DFT results

- FeB-type HfSi, dilute-limit Au incorporation: DFT-r2SCAN enthalpy of solution of Au substituting for Si 0.02 eV, E_sol(Au_Si) at the solubility limit 0.52 eV, Au_Si defect relaxation volume ΔV_rel 8.5 Å³, Au–vacancy binding energy for Au on the Si site -0.26 eV